First-principles data

formula, symmetry, case, theory, remark, result
zinc-blende GaP, -, substitutional nickel on the gallium site (NiGa), r²SCAN with HSE06 band edges, a further charge may be stable; this method missed its lab check, max. stable charge state q 0.00 e
alpha-Al2O3, R-3c, substitutional palladium on the aluminum site (PdAl), r²SCAN with HSE06 band edges, -, max. stable charge state q 1 e; lowest value of q among the stable charge states -3 e
hexagonal BN, -, substitutional palladium on the boron site (PdB), r²SCAN+rVV10 with HSE06 band edges, -, max. stable charge state q 1 e; lowest value of q among the stable charge states -3 e
sinoite (Si2ON2), -, interstitial phosphorus atom (P_i), r²SCAN with HSE06 band edges, a lower state may be missing; a further charge may be stable, max. stable charge state q 3 e; lowest value of q among the stable charge states -3 e
ordered In0.125Al0.875N, Cm, "interstitial nickel atom (Ni_i), alloy with an ordered atomic arrangement", DD-RSH-CAM, a lower state may be missing; this method missed its lab check, max. stable charge state q 2 e; lowest value of q among the stable charge states 0.00 e
beta-Si3N4, -, interstitial silver atom (Ag_i), r²SCAN with HSE06 band edges, a lower state may be missing; a further charge may be stable, max. stable charge state q 1 e; lowest value of q among the stable charge states -3 e
hexagonal GaN, -, substitutional iron on the gallium site (FeGa), DD-RSH-CAM, a charge may not be stable; this method missed its lab check, max. stable charge state q 1 e
ferroelectric LiTaO3, R3c, substitutional fluorine on the oxygen site (FO), HSE06 hybrid DFT, a further charge may be stable; this method missed its lab check, max. stable charge state q 1 e; lowest value of q among the stable charge states 0.00 e
B-Ta2O5, -, substitutional copper on the tantalum site (CuTa), HSE06 hybrid DFT, the carriers may be the host's own; a charge may not be stable; this method missed its lab check, max. stable charge state q 4 e
rutile MgF2, P4_2/mnm, substitutional iron on the magnesium site (FeMg), r²SCAN with HSE06 band edges, a charge may not be stable; a further charge may be stable; the carriers may be the host's own; this method missed its lab check, max. stable charge state q 2 e
monoclinic ZrO2, P21/c, interstitial As, r²SCAN with HSE06 band edges, a lower state may be missing, max. stable charge state q 5 e; lowest value of q among the stable charge states -3 e
wurtzite CdS, P6_3mc, substitutional boron on the cadmium site (BCd), DD-RSH-CAM, this method missed its lab check, max. stable charge state q 1 e; lowest value of q among the stable charge states 0.00 e
cubic BAs, F-43m, Hf on B's site, DD-RSH-CAM, this method missed its lab check, max. stable charge state q 1 e; lowest value of q among the stable charge states -1 e
hexagonal La2O3, P-3m1, Sc on La's site, HSE06 hybrid DFT, the carriers may be the host's own; a charge may not be stable, max. stable charge state q 2 e
4H-SiC, -, "substitutional iron on the silicon site (FeSi), lattice site of multiplicity 2 and Wyckoff letter b, bonded to 4 C, bond lengths averaging 1.89 Å", HSE06 hybrid DFT, this method missed its lab check, max. stable charge state q 1 e
2H-MoS2, P63/mmc, Sc on Mo's site, r²SCAN+rVV10 with HSE06 band edges, this method missed its lab check, max. stable charge state q 0.00 e
Ta3N5, Cmcm, "Sn on Ta's site, on the 8f site with 6 N neighbours at a mean 2.09 Å", DD-RSH-CAM, this method missed its lab check, max. stable charge state q 3 e; lowest value of q among the stable charge states -1 e
ZnInGaO4, R3m, substitutional titanium on the indium site (TiIn), HSE06 hybrid DFT, a further charge may be stable; this method missed its lab check, max. stable charge state q 1 e; lowest value of q among the stable charge states 0.00 e
CuAu-I Ga0.5Al0.5As, -, "interstitial oxygen atom (O_i), alloy with an ordered atomic arrangement", HSE06 hybrid DFT, a further charge may be stable; a lower state may be missing; this method missed its lab check, max. stable charge state q 0.00 e; lowest value of q among the stable charge states -2 e
zircon (ZrSiO4), -, substitutional gold on the silicon site (AuSi), DD-RSH-CAM, -, max. stable charge state q 1 e; lowest value of q among the stable charge states -3 e
bixbyite Y2O3, -, interstitial chlorine atom (Cl_i), DD-RSH-CAM, a lower state may be missing; the guest may have taken a host atom's site; a further charge may be stable; this method missed its lab check, max. stable charge state q 1 e; lowest value of q among the stable charge states -1 e
t-Te, -, interstitial lithium atom (Li_i), DD-RSH-CAM, a lower state may be missing; this method missed its lab check, max. stable charge state q 1 e; lowest value of q among the stable charge states 0.00 e
gamma-InSe, R3m, interstitial Ta, DD-RSH-CAM, a lower state may be missing; a charge may not be stable; a further charge may be stable; this method missed its lab check, max. stable charge state q 3 e
tausonite (SrTiO3), -, substitutional carbon on the titanium site (CTi), r²SCAN with HSE06 band edges, the carriers may be the host's own; a charge may not be stable, max. stable charge state q 4 e